Computed values

## ScRu2Ga2 (No. 127), (100)-oriented surface, film thickness 3.5 Å
DFT-PBEsol results
average DOS within approximately ±0.2 eV of the Fermi level: 0.575 states/eV per atom

## Al6P3AsSb2 (No. 156), neutral P_As, relative to the pure elements, supercell of 48 atoms
TPSS results
remark: doubtful: it includes the strain energy of another functional's geometry
defect formation enthalpy ΔHf: -0.27 eV

## Y3Pt2AgIn3 (P-62m), (10-10) surface, 20.0 Å film
DFT (r2SCAN) results
remark: doubtful
average DOS within approximately ±0.2 eV of the Fermi level: 0.528 states/eV per atom

## ZrCoSi3 (No. 65), neutral V_Si (site 3 of 3), 50-atom supercell
hybrid DFT (HSE06) results
average DOS within approximately ±0.4 eV of the Fermi level: 0.267 states/eV per atom

## Ti3Ge (Cmcm), (010) surface, 9.1 Å film
MACE-MPA-0 (machine-learned potential) results
surface energy γ: 1.63 J m⁻²

## MnFe2Co, (11-20) surface slab, ≈7-Å-thick layer
DFT-PBEsol results
remark: doubtful
work function: 4.24 eV

## TiCoNiCu, (110) surface slab, approx. thickness 8 Å, Ag instead of the outermost Cu
DFT-PBEsol results
average nearest-neighbor distance: 2.387 Å
z_max − z_min of the atomic positions: 7.443 Å
distance from a substituent to the closest unsubstituted atom of the slab: 2.577 Å

## Pt2Te3 (No. 12), Al_Pt (next to 3 Pt and 3 Te), on 1 of 12 sublattice sites
hybrid DFT (HSE06) results
average DOS within approximately ±0.4 eV of the Fermi level: 0.268 states/eV per atom